DFT results

DFT (r2SCAN) run on BaPdV2O8 (space group P-3, trigonal) finished: in-plane electron effective mass m*ab = 5.9 mₑ, me* along c = 34 mₑ
DFT (r2SCAN) run on Rb2NaNpF6 (space group P-1, triclinic) finished: effective electron mass at 9° to the b* axis = 0.50 mₑ, electron effective mass me* at 7° from a = 0.51 mₑ, electron effective mass along a direction 7° from [001] = 0.54 mₑ
r2SCAN+rVV10 run on BaMgBiI (space group R-3m, rhombohedral) finished: in-plane electron effective mass m*ab = 0.28 mₑ, me* along c = 1.5 mₑ
DFT (r2SCAN) run on CsY2Ag3S5 (space group Cmcm) finished: conduction-band effective mass along b = 0.24 mₑ, effective electron mass in the a direction = 0.33 mₑ, me* along c = 0.42 mₑ
DFT (r2SCAN) run on Ca3MgSn2 (space group Ibam, orthorhombic) finished: me* along c = 0.30 mₑ, effective electron mass in the a direction = 0.40 mₑ, conduction-band effective mass along b = 0.63 mₑ
r2SCAN+rVV10 run on C10H11FeN4O3S (space group P-1) finished: electron effective mass along a direction 11° from [001] = 26 mₑ
DFT (r2SCAN) run on FrTlCuF6 (space group Imma) finished: me* along c = 1.6 mₑ, conduction-band effective mass along b = 1.7 mₑ, effective electron mass in the a direction = 1.9 mₑ
r2SCAN+U+rVV10 run on PbMgMnBr6 (space group P-31c, trigonal) finished: in-plane electron effective mass m*ab = 1.1 mₑ, me* along c = 0.59 mₑ
r2SCAN+rVV10 run on ScNpCl6 (space group C2/m, monoclinic) finished: effective electron mass at 4° to the [101] direction = 1.1 mₑ, conduction-band effective mass along b = 2.4 mₑ, effective electron mass at 3° to the [10−1] direction = 5.1 mₑ
DFT (r2SCAN) run on Pb2Te2O7 (space group Cm, monoclinic) finished: effective electron mass at 18° to the [10−1] direction = 0.53 mₑ, conduction-band effective mass along b = 1.1 mₑ, effective electron mass at 3° to the [101] direction = 1.5 mₑ
DFT (r2SCAN) run on CuMg2IrO6 (space group P1, triclinic) finished: effective electron mass at 8° to the [101] direction = 2.7 mₑ, effective electron mass at 21° to the [01−1] direction = 3.4 mₑ, effective electron mass at 20° to the [1−10] direction = 5.5 mₑ
r2SCAN+U+rVV10 run on Rb2GaTiCl6 (space group C2/m, monoclinic) finished: me* (12° from a*) = 7.4 mₑ, electron effective mass along a direction 12° from [001] = 20 mₑ, conduction-band effective mass along b = 38 mₑ